First-principles data

| formula | symmetry | case | functional | remark | result |
|---|---|---|---|---|---|
| HCN adsorbed on the Si-terminated NbSi2(10-12) surface | - | - | optB88-vdW//rev-vdW-DF2 | the same calculation in rev-vdW-DF2 missed its lab check on binding energies | harmonic free energy of adsorption at 10 Pa (200 °C) -0.81 eV; harmonic free energy of adsorption at 10 Pa (300 °C) -0.55 eV; harmonic free energy of adsorption at 10 Pa (400 °C) -0.28 eV |
| the gas-phase dissociative ionization e⁻ + In(OiPr)2 → In(OiPr)⁺ + OiPr + 2 e⁻ | - | - | r²SCAN-D4//ωB97X-D3(BJ) | not checked against measurements | thermochemical threshold energy at 0 K 9.46 eV |
| aqueous [Si(H3SiO4)(OH)3] | - | tetrahedral, singlet, ligand bound by 1 O, protonated at O ×3; ligand, in any protonation state: silicate | ωB97M-V/SMD//B3LYP-D4 with no outer waters | - | intrinsic atomic orbital charge on Si 1.97 e; intrinsic atomic orbital charge on the H3SiO4 ligand -0.51 e; mean intrinsic atomic orbital charge per hydroxide ligand -0.49 e; intrinsic atomic orbital charge on the most positive H 0.428 e |
| alpha-quartz silicon dioxide | - | silicon-site antimony (Sb_Si), in its lowest form at each charge | HSE06 | the supercell may bias an open shell's anisotropy; not checked against measurements | change in formation energy at a hydrostatic volume change of -1.5% (charge 0) 50 meV; change in formation energy at a hydrostatic volume change of +1.5% (charge 0) -47 meV; change in formation energy at -2% biaxial strain in the (001) plane (charge 0) 69 meV; change in formation energy at -1% strain under uniaxial stress along [100] in the most favourable orientation (charge 0) 4 meV; change in formation energy at +1% strain under uniaxial stress along [100] in the most favourable orientation (charge 0) -22 meV |
| low-density amorphous InGaZnO4 (4.75 g/cm³) | - | O atom (bonded to 1 In, 1 Ga and 1 Zn; 3.10 Å from the defect) at an O vacancy holding one H (charge -1; as H on metal; the missing O was bonded to 1 In, 1 Ga and 1 Zn; nearest metals In at 1.7 Å, Zn at 1.8 Å, Ga at 2.3 Å, In at 3.7 Å and In at 4.2 Å) | LAK on r²SCAN geometries | such values missed their lab check; a learned potential made the glass; metals trap two of the electrons, and in HSE06 such forms are almost never as stable as charge +1 | quadrupole coupling C_Q of ¹⁷O -4.68 MHz |
| Si(100)-(2×1):H with one H on each dimer atom | - | etch step H2O2(g) → H2O (near the surface, with no covalent bond to it) + O (on the site's own Si and its neighbour Si), with the surface's Si-Si (the named bond) parted (the first reaction of H2O2 near the Si-Si dimer bond of (*O)(*Si)(*SiH)SiH; O inserted in one of its back bonds), 1.18 nm² cell | r²SCAN+rVV10 | - | O-O distance at the transition state (a bond that the reaction breaks) 1.71 Å; lower bound on the transition state's imaginary frequency 344 cm-1 |
| gaseous PbOF2 | - | name: difluorooxolead | ωB97M-V//ωB97X-D3(BJ) | - | O 2p share of the extra electron's orbital in the relaxed anion 95 %; root-mean-square radius of the extra electron's orbital in the relaxed anion 1.0 Å |
| an O vacancy with added 2 H near the interface of amorphous Al2O3 on amorphous InGa3Zn2O8 | - | 0.7 Å into the amorphous Al2O3 from interface 1 | HSE06 | one site in one model; the passivant doesn't stay bonded at the defect | net spin moment (charge state +4) 0.00 μB |
| layered hexagonal (held flat) Al0.67Sc0.33N with O on 12.5% of the anion sites and compensating vacancies on 4.17% of the cation sites | - | stress-free, one quasi-random Al30Sc16N42O6 cell | GGA-PBEsol | not checked against measurements | energy relative to the wurtzite phase 50.8 meV per formula unit |
| gas-phase dissociative ionization e⁻ + Ge(OH)(dmamp) → Ge(dmamp) + OH⁺ + 2 e⁻ | - | dmamp: 1-dimethylamino-2-methyl-2-propoxo | PBE0-D3(BJ)//ωB97X-D3(BJ) | not checked against measurements | thermochemical threshold energy at 0 K 17.22 eV |
| gas-phase reaction [Bi(OMe)3]2 → 2 Bi(OMe)3 | - | - | a collision-limit estimate on r²SCAN-D4//PBE0-D3(BJ) | not checked against measurements | log10 of an upper bound on the high-pressure rate constant in s⁻¹ (200 °C) 10.2; log10 of an upper bound on the high-pressure rate constant in s⁻¹ (300 °C) 11.9; log10 of an upper bound on the high-pressure rate constant in s⁻¹ (400 °C) 13.0 |
| anatase (titania) | - | titanium-site iron (Fe_Ti), charge -2, spin 2, about D2d symmetry, nucleus: Ti with 6 O at 1.83 to 2.00 Å, 3.75 Å from the atom with the most spin, mean of 4 alike | HSE06 | hardly checked against measurements for such a metal | isotropic ⁴⁷Ti hyperfine coupling a -0.45 MHz; axial ⁴⁷Ti hyperfine coupling b (A∥ = a + 2b) 0.18 MHz |
| CHOH* → COH* + H* on RhAl(110) | - | - | non-spin-polarized r²SCAN+rVV10//rev-vdW-DF2 in VASP | the same calculation in rev-vdW-DF2 missed its lab check; these minima needn't be the lowest | forward barrier from the local minimum just before the transition state 0.498 eV; reverse barrier from the local minimum just after the transition state 0.882 eV |
| TiN(111), with a full layer of O in the places of the next N, and H on one O in three | - | F atom (in F2N; bonded to N, and to Ti of the surface) of reacted NF3 (split into F2N (on Ti) and F (on Ti)), coverage 1.08 per nm² | PBEsol ΔSCF on r²SCAN+rVV10 geometries | its lab check passed, but had no case like this; an idealized termination; other products may be lower | core-level F 1s binding energy (from the Fermi level, calibrated to one measured line) 685.66 eV |
| reaction CH3CH(CH3)OH(a) → CH3CH(CH3)O(a) + H(a) on Al-terminated γ-TiAl(110) | - | - | r²SCAN+rVV10//rev-vdW-DF2 | not checked against measurements; the slab's lower magnetic state isn't used | reaction energy (each species adsorbed separately) -1.24 eV |
| gaseous ZrH2⁺ | - | doublet, cation of: zirconium dihydride | ωB97X-D3(BJ) | - | Hirshfeld charge on the Zr atom 1.25 e; Hirshfeld charge on each H atom -0.12 e; Hirshfeld spin population on the Zr atom 1.00; Hirshfeld spin population on each H atom 0.00 |
| clean Si0.5Ge0.5(100)-p(2×2) with buckled dimers | - | surface Si atom (bonded to Si and 2 Ge, and to I of the adsorbate; 0.6 Å below the adsorbate-free surface's top heavy atom) beside reacted SiH2I2 (split into H2ISi (on Ge and Si) and I (on Si)), coverage 0.82 per nm² | r²SCAN+rVV10 | one random arrangement of the alloy; other products may be lower | bond length Si-Si 2.34 Å; shortest bond length Si-Ge 2.41 Å; longest bond length Si-Ge 2.50 Å; bond length Si-I (to the adsorbate) 2.77 Å |
| decomposition of surface-bound BHOC(CH3)(CHC(CH3)(O)) to adsorbed acetylacetonate and adsorbed BH on molybdenum (110) | - | acac: acetylacetonate | rev-vdW-DF2 | this method missed its lab check | activation barrier from the adsorbed reactant 0.94 eV |
| elementary step C2H4* + O* → CH2CH* + OH* on Ir(111) | - | - | RPBE//rev-vdW-DF2 | - | activation barrier from the separately adsorbed reactants 1.34 eV |
| F⁻ formation from gas-phase PbF by electron attachment with loss of atomic Pb | - | - | B2GP-PLYP-D3(BJ)//ωB97X-D3(BJ) | not checked against measurements; an atom's spin-orbit lowering may be too small | thermochemical threshold energy at 0 K 0.76 eV |
| single Rh adatom on a (1×1) Co bilayer on Rh(111) | - | - | GGA-PBEsol | it's partly embedded in the top layer; the added element's arrangement is assumed | distance to the nearest Co atom (at its lowest site) 2.30 Å; height above the clean surface's outermost atom (at its lowest site) 0.92 Å; Bader charge (at its lowest site) -0.35 e; magnitude of its Hirshfeld spin moment (at its lowest site) 0.94 μB |
| β-Si3N4(0001) with 6.0 NH2 and 6.0 NH per nm² | - | Cl atom (bonded to Si; Cl-Si 2.28 Å; one of 2 alike) of intact adsorbed Si2Cl6, coverage 0.67 per nm² | PBEsol ΔSCF on r²SCAN+rVV10 geometries | its lab check passed, but had no case like this | core-level Cl 2p3/2 binding energy (from the vacuum level of the adsorbate-free surface, calibrated to one measured line) 202.37 eV |
| Al(CH3CH(CH2)CH3)2(acac) on Al/Ir-terminated IrAl(110) | - | acac: acetylacetonate | rev-vdW-DF2 | this method missed its lab check | adsorption energy (negative if bound) -1.95 eV; formation energy (against Al(s), CH4(g), H2O(g) and H2(g)) 6.60 eV |
| TiC | Fm-3m | H migration by the interstitial mechanism, no tunneling | r²SCAN+rVV10 + harmonic transition-state theory on rescaled r²SCAN geometries and vibrations | not checked against measurements; most of the impurity would be trapped at vacancies, so a measured diffusivity would be lower | log10 of the diffusivity in m²/s (100 °C) -11.9; log10 of the diffusivity in m²/s (400 °C) -9.5; log10 of the diffusivity in m²/s (800 °C) -8.2; activation energy of diffusion (Arrhenius slope at 400 °C) 0.43 eV; log10 of the diffusion prefactor D0 in m²/s (400 °C) -6.2 |